Compound & Space group & Method & Sizes of spin moments (with spin-orbit coupling, Pu) [μB] & Net spin moment (with spin-orbit coupling) [μB per formula unit] \\
\hline
La$_{3}$PuO$_{7}$ & Cmcm & r2SCAN+U & 2.59 & 2.84 \\